Simulation summary

Within HSE06, Ca3LaGe2 (Pmc2_1) (remark: doubtful: it includes the strain energy of another functional's geometry) is found to have a formation energy per atom of -0.63 eV/atom.

Within LDA, ordered Cd0.375Zn0.625O (Pm) (remark: doubtful: it includes the strain energy of another functional's geometry) is found to have a formation energy per atom of -1.44 eV/atom.

Pt5Se2S2 (Pc) was studied in PET-MAD-S 1.6 (machine-learned potential), where its formation energy per atom equals -0.40 eV/atom.

Zn3SSe2 (Cc) was studied in AM05 (remark: doubtful: it includes the strain energy of another functional's geometry), where its formation energy per atom equals -0.69 eV/atom.